* Hg3SeTe2 (P-3m1): MACE-MPA-0 (machine-learned potential) average volume per atom 27.9 Å³ per atom
* ordered Mg0.5Zn0.5H2O2 (P2/m), (100)-plane biaxial strain: +2.4%: PBE+D3(BJ) energy relative to the unstrained structure 5.006 meV per atom, avg. in-plane stress (+ = tension) 4.496 GPa